With r2SCAN+rVV10//rev-vdW-DF2, we obtain for Rh(MeCp)(chd) adsorbed on Rh(111) precovered with 7.6 O per nm² (1.57 nm² cell, chd: 1,3-cyclohexadiene) (remark: the same calculation in rev-vdW-DF2 missed its lab check on clean surfaces; includes a transfer of charge that depends on the cell, and is probably overstated; the layer has a lower arrangement that the search missed; the search may have missed a lower arrangement of the layer; the slab's lower magnetic state isn't used; it binds differently on the clean surface) a change in adsorption energy from the clean surface (positive if weaker) of 0.40 eV.
Calculations on CH3CHOH adsorbed on the (110) face of molybdenum already covered with 2.3 cyclopentadienyl ligands per square nanometer (1.75 nm² cell) with r2SCAN+rVV10//rev-vdW-DF2 (remark: the same calculation in rev-vdW-DF2 missed its lab check on clean surfaces; the clean surface's cell may differ in width) yield a change in adsorption energy from the clean surface (positive if weaker) of 0.19 eV.
With r2SCAN+rVV10//rev-vdW-DF2, we obtain for HCHO(ads) on Ru(0001) at a preadsorbed p-cymene coverage of 0.6 nm⁻² (1.59 nm² cell, cymene: p-cymene) (remark: the same calculation in rev-vdW-DF2 missed its lab check on clean surfaces; the clean surface's cell may differ in width) a change in adsorption energy from the clean surface (positive if weaker) of -0.06 eV.